Simulation summary

[DFT (PBEsol)] ordered BeZn0.5Hg0.5S2 in P-42m, No. 111: electron effective mass m* = 0.20 m₀
[DFT (PBEsol)] Ba2CaTe3 in P-3m1: bulk modulus B_0 = 35 GPa
[WC] Zn3BeS4 in P-4m2, No. 115: electron effective mass m* = 0.22 m₀
[optB86b-vdW] Ti2HfB6 in P6/mmm, No. 191: mean atomic volume = 9 Å^3/atom
[DFT (r2SCAN)] Ga2MgSe2Te2 in C2, No. 5: lowest q = 0 optical phonon frequency ν_opt (minus sign if imaginary) = 62.07 1/cm, average high-frequency dielectric constant = 6.755, mean long-wavelength refractive index = 2.599
[r2SCAN+rVV10] 2H-tungsten ditelluride, +2% uniaxial strain along [0001]: a-axis lattice constant = 3.541 Å, c-axis lattice parameter = 14.53 Å, density ρ = 9.242 g/cm3, nearest-neighbor distance averaged over all atoms = 2.727 Å, shortest center-to-vertex distance in the Te coordination polyhedron = 2.727 Å, longest Te–X distance (X = first-shell neighbor) = 2.727 Å; vs experiment: unstrained WTe2 (Pmn21): density = 9.43 g/cm³
[BEEF-vdW] ordered VI0.25Br1.75 in P3m1, No. 156 (remark: not the ground state): calculated band gap = 1.3 eV
[r2SCAN+D4] InGaSe2 in Cc: hole effective mass (harmonic mean over directions) = 0.482 m₀
[DFT (PBEsol)] FeMn2Ru6Nb3 in Immm, No. 71: mean atomic volume = 14 Å^3/atom
[PET-OMAD-S (machine-learned potential)] BaMgAgGe2 in I-4m2: bulk modulus B_0 = 54 GPa
[rVV10] ordered LaI2.5Br0.5 in Amm2, No. 38: bulk modulus B_0 = 22 GPa
[rVV10] OsHCl6 in C2/m, No. 12, at 2 GPa: calculated band gap = 0.3 eV
[DFT (r2SCAN)] Rb2HfCl2I4 in C2/m, -0.5% uniaxial strain along [100]: elastic strain energy = 0.064 meV per atom, applied uniaxial stress (σ > 0 for tension) = -0.112 GPa
[vdW-DF3-opt1] vanadium tetraphosphide (VP4) in C2/m, No. 12: calculated band gap = 0.0 eV
[DFT (r2SCAN)] AlGa4InSb6 in P3m1, No. 156, -3% uniaxial strain along [11-20] (remark: without LO-TO splitting): highest optical phonon frequency at Γ = 327 1/cm
[HISS] TaW3Mo4 in Pmmm, +1.5% biaxial strain in the (100) plane (remark: doubtful): elastic strain energy = 13.93 meV per atom